Formula & Space group & Theory & Result \\
\hline
vanadium chromium carbide (V2Cr2C3) & C2/m & r²SCAN & CIELAB lightness L* 77; a* 0.00; b* value 2; C*_ab 2 \\
MgNi2Fe3Sb(PO4)6 & P1 & r²SCAN+U & mean Bader atomic volume of magnesium 5.0 Å^3; mean Bader atomic volume of nickel 10.5 Å^3; mean Bader atomic volume of iron 9.1 Å^3; mean Bader atomic volume of antimony 8.6 Å^3; mean Bader atomic volume of phosphorus 2.8 Å^3; mean Bader atomic volume of oxygen 15.1 Å^3 \\